Computed values

We ran r²SCAN+rVV10 on C18H14CuN8 (space group P-1) and found that its opposite-spin valence band edge below the VBM is 0.16 eV and its width of the fully spin-polarized energy window above the CBM is 1.00 eV.
When SnTiGaCl6 (space group C2) is calculated with r²SCAN+U+rVV10, the opposite-spin valence band edge below the VBM is 0.62 eV and the width of the fully spin-polarized energy window above the CBM is 0.60 eV.
We ran r²SCAN+U on VCoFrF6 (space group C2/m) and found that its opposite-spin valence band edge below the VBM is 1.20 eV and its width of the fully spin-polarized energy window above the CBM is 1.27 eV.
We ran r²SCAN+U on VO4Se (space group P2_1/c) and found that its opposite-spin valence band edge below the VBM is 1.05 eV and its width of the fully spin-polarized energy window above the CBM is 0.72 eV.
When CoV2O6·4H2O (space group C2/c) is calculated with r²SCAN+U, the opposite-spin valence band edge below the VBM is 0.34 eV and the width of the fully spin-polarized energy window above the CBM is 0.00 eV.
When TiNa5Cl8 (space group Cmmm) is calculated with r²SCAN+U+rVV10, the opposite-spin valence band edge below the VBM is 1.61 eV and the width of the fully spin-polarized energy window above the CBM is 0.66 eV.
When Na5Fe3F14 (space group P21/c) is calculated with r²SCAN+U, the opposite-spin valence band edge below the VBM is 0.30 eV and the width of the fully spin-polarized energy window above the CBM is 0.25 eV.
When EuNi2V2O8 (space group R-3) is calculated with r²SCAN+U, the opposite-spin valence band edge below the VBM is 2.93 eV and the width of the fully spin-polarized energy window above the CBM is 0.07 eV.
When KCrS2O8 (space group P-3) is calculated with r²SCAN+U, the opposite-spin valence band edge below the VBM is 0.71 eV and the width of the fully spin-polarized energy window above the CBM is 0.78 eV.
We ran r²SCAN+rVV10 on C12H12CuN2O6S (space group C2/c) and found that its opposite-spin valence band edge below the VBM is 0.08 eV and its width of the fully spin-polarized energy window above the CBM is 0.42 eV.
When Gd3WO9B (space group P6_3) is calculated with r2SCAN, the opposite-spin valence band edge below the VBM is 0.06 eV and the width of the fully spin-polarized energy window above the CBM is 0.02 eV.
We ran r²SCAN+U on ULi2Rb3Br9 (space group P-3m1) and found that its opposite-spin valence band edge below the VBM is 0.16 eV and its width of the fully spin-polarized energy window above the CBM is 1.03 eV.
We ran r²SCAN+U on Cu5Bi2B4O14 (space group P-1) and found that its opposite-spin valence band edge below the VBM is 0.02 eV and its width of the fully spin-polarized energy window above the CBM is 0.10 eV.
When CrSe3O9 (space group Cc) is calculated with r2SCAN, the opposite-spin valence band edge below the VBM is 0.47 eV and the width of the fully spin-polarized energy window above the CBM is 1.58 eV.
We ran r²SCAN+U on MgV4O20P4 (space group P-1) and found that its opposite-spin valence band edge below the VBM is 1.42 eV and its width of the fully spin-polarized energy window above the CBM is 0.37 eV.
We ran r²SCAN+U on Ni2ZnO4 (space group I4_1/amd) and found that its opposite-spin valence band edge below the VBM is 1.04 eV and its width of the fully spin-polarized energy window above the CBM is 1.47 eV.
When C26H30N2NiO4P2S4 (space group P-1) is calculated with r²SCAN+rVV10, the opposite-spin valence band edge below the VBM is 0.56 eV and the width of the fully spin-polarized energy window above the CBM is 0.32 eV.
We ran r²SCAN+U on SnPuCsCl6 (space group P312) and found that its opposite-spin valence band edge below the VBM is 0.53 eV and its width of the fully spin-polarized energy window above the CBM is 1.64 eV.
We ran r²SCAN+U on garnet-type Cr2Li3Na3F12 and found that its opposite-spin valence band edge below the VBM is 2.26 eV and its width of the fully spin-polarized energy window above the CBM is 0.84 eV.
We ran r2SCAN on RhLaSbO6 (space group P312) and found that its opposite-spin valence band edge below the VBM is 0.24 eV and its width of the fully spin-polarized energy window above the CBM is 2.14 eV.
We ran r²SCAN+rVV10 on BiCmCl6 (space group C2) and found that its opposite-spin valence band edge below the VBM is 0.16 eV and its width of the fully spin-polarized energy window above the CBM is 0.57 eV.
We ran r2SCAN on KGdP2O7·2H2O (space group P2_1/c) and found that its opposite-spin valence band edge below the VBM is 0.04 eV and its width of the fully spin-polarized energy window above the CBM is 0.61 eV.
When Rb4ScPu3Se8 (space group R-3m) is calculated with r²SCAN+rVV10, the opposite-spin valence band edge below the VBM is 1.25 eV and the width of the fully spin-polarized energy window above the CBM is 0.57 eV.